Simulation summary

compound, system, theory, remark, charge transition level ε(+1/-1) below the CBM using the lowest-energy site of each charge state (-1 state restricted to the hydride) [eV], "(+1/-1) charge transition level below the conduction band minimum, between the most stable site of each charge state [eV]"
interstitial H in amorphous InGaZnO4 of low density (5.53 g/cm³), 168-atom sample no. 7, r2SCAN, a learned potential made the glass; not checked against measurements; the RPA puts such levels lower in energy, -0.70, -0.43